Computed values

At the ωB97M-V with measured sublimation enthalpies level, the reaction Ru(acac)3(g) + 3/2 CH3OH(g) → Ru(s) + 6 C2H4(g) + 3 CO2(g) + 3/2 HCHO(g) (acac: acetylacetonate) (remark: this method missed its lab check) shows a reaction enthalpy at 298 K of 3.60 eV.